First-principles data

1. amorphous HfO2 with 6.7 OH per nm², reaction O-H* + SiMe3(OMe) → O-SiMe3* + MeOH (SiMe3(OMe) = methoxytrimethylsilane), 1.19 nm² cell, gas at 10 Pa: transition-state theory on HSE06-D3(BJ)//r2SCAN+rVV10 (remark: r2SCAN+rVV10 missed its lab check on sticking probabilities; one patch of a glass that a learned potential made) log10 of the net rate per site in s⁻¹ at 150 °C, ignoring competing reactions -1.6, log10 of the net rate per site in s⁻¹ at 250 °C, ignoring competing reactions -1.1, log10 of the net rate per site in s⁻¹ at 350 °C, ignoring competing reactions -1.4, log10 of the net rate per site in s⁻¹ at 450 °C, ignoring competing reactions -1.6
2. the reaction SiH2F* → SiHF* + H* on Si-terminated Mo5Si3(110): harmonic transition-state theory on optB88-vdW//rev-vdW-DF2 (remark: the same calculation in rev-vdW-DF2 missed its lab check on barriers; the barrier may be too low, as DFT didn't follow the whole path) log10(k1/s⁻¹), forward step, T = 200 °C 6.0, log10(k1/s⁻¹), forward step, T = 300 °C 7.2, log10(k1/s⁻¹), forward step, T = 400 °C 8.0, log10 of the site-normalized backward rate constant in s⁻¹ at unit coverages, 300 °C 6.5
3. gaseous MoBr2(CO)3, name: dibromotricarbonylmolybdenum: B2GP-PLYP-D3(BJ)//ωB97X-D3(BJ) (remark: not checked against measurements) vertical electron detachment energy of the anion 3.98 eV
4. bare Rh(111) slab, C atom (in C2H6N; bonded to 3 H and N; one of 2 alike) of reacted Ta(NMe2)5 (split into C8H24N4Ta (on Rh) and C2H6N (on Rh)), areal coverage of 1.01 per square nanometer: r2SCAN on r2SCAN+rVV10 geometries (remark: other products may be lower) Bader charge on C in the ground state 0.35 e, C Bader charge (core-hole state, incl. hole charge) -0.79 e, Bader electrons gained by the adsorbate upon core-hole creation (overestimates the charge transfer) 0.66
5. amorphous Si3N4, surface groups: 4.3 NH2/nm² + 4.3 NH/nm², reaction N-H* + MoO2Br2 → N-MoO2Br* + HBr at a full inhibitor layer of acetylacetone (enol) (bound by Hacac + NH2* → C5H7O2* + NH3; 3.4 per nm²), less one molecule per cell,, cell footprint 1.16 nm²: r2SCAN+rVV10 (remark: not checked against measurements; its edge-sharing tetrahedra may be unusually reactive; one patch of a glass that a learned potential made; the slab has a lower form) overall energy change of reaction from isolated reactants to isolated products 0.55 eV
6. amorphous InGaZnO4, In atom (bonded to 6 O; 3.32 Å from the defect) at an O vacancy (charge 0; the missing O was bonded to 1 In, 1 Ga and 2 Zn; nearest metals In at 1.7 Å, Zn at 1.9 Å, Zn at 2.1 Å, Ga at 2.6 Å and In at 3.3 Å): HSE06 on r2SCAN geometries (remark: such values missed their lab check, which had only other elements; a learned potential made the glass) ¹¹⁵In quadrupolar coupling constant C_Q 132 MHz
7. amorphous Al2O3 with 7.2 OH per nm², surface O atom (bonded to H and 2 Al; donating an H bond to O; 2.5 Å below the adsorbate-free surface's top heavy atom) beside intact adsorbed AlMe3, coverage 0.90 per nm²: HSE06 ΔSCF on r2SCAN+rVV10 geometries (remark: its lab check passed, but had no case like this; one small patch, and a learned potential made the glass; the surface is metastable, as it has a lower form; at best metastable, as a reacted form is lower; a bond of the surface opens) O 1s XPS peak position on a binding-energy scale zeroed at the adsorbate-free surface's vacuum level and calibrated with one measured line 537.96 eV, ΔEB(O 1s) relative to the substrate line 1.97 eV
8. amorphous In-Zn-O with In:Zn = 1:2, O atom (bonded to 2 In and 1 Zn; 2.49 Å from the defect) at an O vacancy (charge +2; the missing O was bonded to 2 In and 2 Zn; nearest metals In at 2.2 Å, Zn at 2.3 Å, Zn at 2.4 Å, In at 2.6 Å and Zn at 3.4 Å): r2SCAN (remark: not checked against measurements; a learned potential made the glass; includes a lasting rearrangement of the glass; without the cell's charged background, about 0.2 eV higher per unit of positive charge; with the core hole its sign may differ) initial-state O 1s core-level shift (CLS) from the mean O binding energy in the defect-free film 0.06 eV, initial-state O 1s core-level shift (CLS) from the same atom's binding energy in the pristine structure 0.68 eV
9. zirconium disilicide (Cmcm), zirconium antisite on the silicon site, Wyckoff site with 4 equivalent positions per conventional cell, point symmetry m2m, lowest such form identified: r2SCAN defect relaxation volume (96-site supercell) 13.0 Å3, Bader charge on the Zr antisite 0.91 e
10. Mo(110) (clean surface), reaction MoCl5 → MoCl4* + Cl* at a full inhibitor layer of benzenethiol (bound by PhSH → C6H5* + S* + ½ H2; 2.0 per nm²), less one molecule per cell,, 1.54 nm² supercell, gas pressure 10 Pa: transition-state theory on optB88-vdW//r2SCAN+rVV10 (remark: not checked against measurements; from a constrained structure, not a true saddle; other bonds change too; the product can fall back, so it assumes a further step that takes 1 s; with estimated vibrations) log10 of the net rate per site in s⁻¹ at 250 °C, ignoring competing reactions 3.1, log10 of the net rate per site in s⁻¹ at 400 °C, ignoring competing reactions 2.5, log10 of the net rate per site in s⁻¹ at 550 °C, ignoring competing reactions 2.0
11. gas-phase dissociation RuCpH⁺ → RuCp + H⁺: ωB97M-V//ωB97X-D3(BJ) (remark: not checked against measurements) dissociation energy at 0 K 9.51 eV
12. Σ53 (6-41)[11-2] symmetric tilt grain boundary in fcc Al: r2SCAN (remark: not checked against measurements) work of separation relative to the crystal's relaxed free surfaces 1.64 J/m2, Griffith work of fracture of the perfect crystal on the boundary planes 2.26 J/m2
13. Cl replacing Al at the coincidence heterointerface of RuAl(110) and the Si-terminated (111) face of 3C-SiC, areal solute density 1/1.64 nm⁻², commensurate 13:20 surface cells, θ = 16.1°, ε(SiC) = 0.8%, -1.3%: r2SCAN (remark: not checked against measurements; an idealized interface, with no sites tried inside the SiC; the host has moments that may be an artifact) segregation energy at the most stable site, relative to a substitutional site in bulk RuAl (negative = favorable segregation) -2.51 eV
14. Ti_1 on Cu(100): transition-state theory on r2SCAN+rVV10 (remark: this method missed its lab check on barriers) Γ_hop per path in the easiest direction at 25 °C 1.3e+06 s⁻¹, Γ_hop per path in the easiest direction at 100 °C 2.5e+07 s⁻¹, Γ_hop per path in the easiest direction at 250 °C 7.4e+08 s⁻¹, Γ_hop per path in the easiest direction at 400 °C 4.9e+09 s⁻¹
15. FE PbTiO3 (tetragonal, P4mm, (001) orientation) contacted on both sides by VN(001) electrodes shorted together, 17 cation planes thick, ending in PbO, rock-salt VN strained to fit the film, abrupt single-domain model, planes counted from the interface that the polarization points away from: r2SCAN+rVV10 (remark: not checked against measurements; the electrode is strained by up to 5.3%) average cation charge from Bader analysis in cation layer 13 1.43 e, average cation charge from Bader analysis in cation layer 14 2.28 e, average cation charge from Bader analysis in cation layer 15 1.42 e, average cation charge from Bader analysis in cation layer 16 2.27 e, average cation charge from Bader analysis in cation layer 17 1.06 e
16. splitting of chemisorbed Al(CH3)F into adsorbed Al(CH3) and a fluorine adatom on Al-terminated RuAl(100): harmonic transition-state theory on rev-vdW-DF2 (remark: this method missed its lab check on barriers) log10(k1/s⁻¹), forward step, T = 200 °C 3.8, log10(k1/s⁻¹), forward step, T = 300 °C 5.3, log10(k1/s⁻¹), forward step, T = 400 °C 6.4, log10 of the site-normalized backward rate constant in s⁻¹ at unit coverages, 300 °C 10.7
17. c-indium oxide, beryllium substituting for indium, q = -1, 6-fold coordinated In site, host In–O bond lengths 2.13–2.23 Å: r2SCAN (remark: such values missed their lab check, which had only other elements) ΔEB(In 3d) relative to the perfect crystal (initial state, mean of 2 atoms 4.1 Å from the defect centre) -0.70 eV, initial-state In 3d BE shift vs. pristine bulk (one atom, 4.4 Å from defect center) -0.48 eV
18. a 5-layer stack of MoS2 in AbA BaB AbA BaB AbA stacking, sites lettered from the bottom, anions in capitals: HSE06-D3(BJ) on r2SCAN+rVV10 geometries (remark: not checked against measurements) Δφ (electrostatic potential in vacuum, above minus below) 0.0 mV, vertical 2D polarization (up is positive) 0.000 pC/m
19. amorphous In-Ga-O with In:Ga = 3:1, In atom (neighbours O at 2.17, 2.24, 2.24, 2.24 and 2.31 Å; nearest metal Ga at 2.96 Å; 1.95 Å from the defect) with the most spin in its sphere at an O vacancy holding one H (charge 0; as H on metal; the missing O was bonded to 4 In; nearest metals In at 1.9 Å, In at 2.0 Å, In at 2.4 Å, In at 3.8 Å and In at 3.8 Å): r2SCAN (remark: a learned potential made the glass; it may ionize in a larger cell; this form is never the stable one in HSE06) atomic s spin population ρs in the PAW sphere 0.125 electrons, p component of the local spin magnetization in the PAW sphere 0.057 electrons, d-orbital spin population in the atom's PAW sphere 0.005 electrons
20. HCl adsorbed on bare Ge(111), with adatoms and rest atoms (2×2), coverage 0.60 per nm², intact: rev-vdW-DF2//r2SCAN+rVV10 (remark: the same calculation in r2SCAN+rVV10 missed its lab check) energy of adsorption, negative when adsorption is favorable -0.27 eV
21. gas-phase dissociative electron attachment e⁻ + AlCl2(SMe) → AlCl2 + SMe⁻: r2SCAN-D4//ωB97X-D3(BJ) (remark: not checked against measurements) 0 K thermochemical threshold energy 1.92 eV
22. GaN (wurtzite), Sc content 41.7% of cation sites, (0001) thin film, in-plane biaxial strain 0%, one Ga28Sc20N48 quasirandom supercell, homogeneous ferroelectric switching along the path through the planar h-BN-like configuration: LDA (remark: not checked against measurements) ferroelectric switching barrier 242.1 meV per formula unit, energy of the switched state relative to the initial state, with the dopant sites unchanged -1.6 meV per formula unit
23. reaction CN* → C* + N* on Si-terminated TiSi(210) (axes b < c < a): harmonic transition-state theory on optB88-vdW//rev-vdW-DF2 (remark: the same calculation in rev-vdW-DF2 missed its lab check on barriers) log10(k1/s⁻¹), forward step, T = 200 °C -2.9, log10(k1/s⁻¹), forward step, T = 300 °C -0.1, log10(k1/s⁻¹), forward step, T = 400 °C 1.9
24. gaseous SiH3(NsBu2), name: (di-sec-butylamino)silane (DSBAS): binary-encounter-Bethe (BEB) theory on Hartree-Fock orbitals with an ωB97M-V threshold (remark: not checked against measurements) electron-impact ionization rate constant (Maxwellian EEDF, Te = 2 eV) 5.9e-16 m³/s, electron-impact ionization rate constant (Maxwellian EEDF, Te = 3 eV) 4.6e-15 m³/s, electron-impact ionization rate constant (Maxwellian EEDF, Te = 5 eV) 3.1e-14 m³/s, electron-impact ionization rate constant (Maxwellian EEDF, Te = 10 eV) 1.7e-13 m³/s